DFT results

We ran DFT-LDA on LiNbPt2 (#123) (remark: doubtful: it includes the strain energy of another functional's geometry) and found that its E_form is -0.64 eV atom⁻¹.
We ran HSE06 hybrid DFT on Lu3FeO6 (#36) and found that its threshold energy for strong absorption (10 per micrometer) is 4.851 eV, its reflectance R at λ = 589 nm is 11.17 %, its n at 589 nm is 2.004, its optical extinction coefficient at a wavelength of 589 nm is 0.000, its n at 193 nm is 2.174 and its optical extinction coefficient at a wavelength of 193 nm is 0.495.
When Mo7RhNi2 (#156) is calculated with v2-sregTM, the mean density of states in a window of roughly ±0.2 eV centred on EF is 1.011 states/eV per atom.
We ran GAM on MgBe2Zn2S5 (#160) (biaxially strained by -3% in the (10-10) plane) and found that its calculated direct band gap is 3.377 eV.
We ran WC on Ni2B (#140) and found that its mean density of states in a window of roughly ±0.2 eV centred on EF is 0.610 states/eV per atom.
When Na3CrH6 (#12) is calculated with HSE06 hybrid DFT, the atomic volume is 11.3 Å3/atom.
We ran r2SCAN-L on RuRhNiCo (#35) and found that its magnetization M is 0.86 Bohr magnetons per atom.
When SnCd2ZnSe4 (#1) is calculated with LC-ωPBE, the calculated electronic band gap is 5.57 eV.
We ran Stillinger-Weber (force field) on Zn5S3Se2 (R3m) (-0.75% uniaxial strain along [0001]) and found that its atomic volume is 21.0 Å3/atom.
We ran EAM (force field) on Pd4CoNi4 (#139) and found that its shear modulus (VRH average) is 50.46 GPa, its Hill Young's modulus EH is 136.9 GPa, its single-crystal elastic constant C11 is 248.0 GPa, its single-crystal elastic constant C12 is 89.92 GPa, its single-crystal elastic constant C13 is 138.5 GPa and its single-crystal elastic constant C33 is 196.7 GPa.
When W4Ru2CoCu (#38) (+2% axial strain in the [001] direction) is calculated with DFT (PBEsol) (remark: doubtful), the strain energy is 4.804 meV atom⁻¹.
When Ti7W5 (#65) is calculated with PET-OMat-S (machine-learned potential), the atomic volume is 16.6 Å3/atom.
When MoPt4Ni3 (#139) is calculated with PET-OMat-S (machine-learned potential) (remark: without LO-TO splitting), the highest-frequency Γ mode without LO–TO splitting is 234 cm⁻¹.
We ran r2SCAN+D3(BJ) on SrPbBi4O8 (#8) (using the BaSrBi4O8 cell parameters) and found that its calculated direct band gap is 2.695 eV.
When In2AlPAs2 (P3m1) is calculated with optB88-vdW, the CBM effective mass is 0.04 m_0.
We ran HSE06 hybrid DFT on TiZnCd2 (#123) and found that its atomic volume is 18.2 Å3/atom.
When KBa2O6I (#148) (+0.8% axial strain in the [11-20] direction) is calculated with HSE06 hybrid DFT, the atomic volume is 16.4 Å3/atom.
We ran Hartree-Fock on C24H18N6 (#2) (under biaxial strain of +2.4% in the (010) plane, other dimensions fixed) and found that its calculated electronic band gap is 5.46 eV.
When Y2C electride (#166) (applied [0001]–[11-20] shear of +5.4%) is calculated with BEEF-vdW, the mean density of states in a window of roughly ±0.2 eV centred on EF is 0.890 states/eV per atom, the average Fermi velocity is 2.136 10⁵ m/s, the strain energy is 2.852 meV atom⁻¹ and the shear stress σs is 0.734 GPa.
When BaRhIrSn2 (I-4m2) (+2.4% biaxial strain in the (100) plane, other dimensions held) is calculated with DFT-LDA, the calculated electronic band gap is 0.00 eV.
When YMn2Co2 (I4/mmm) (+1% biaxial strain in the (110) plane, other dimensions held) is calculated with MACE-MPA-0 (machine-learned potential), the strain energy is 1.909 meV atom⁻¹ and the average in-plane stress (σxx + σyy)/2 (tensile > 0) is 1.962 GPa.
We ran r2SCAN meta-GGA on C4H5N2O3P (P21/c) (at 1 GPa) and found that its CBM effective mass is 2.48 m_0.
When SrCaPd2CuGe3 (#1) is calculated with HSE06 hybrid DFT, the mean density of states in a window of roughly ±0.4 eV centred on EF is 0.395 states/eV per atom.
We ran r2SCAN meta-GGA on Ga3AlNSb3 (#160) and found that its E_form is 0.06 eV atom⁻¹.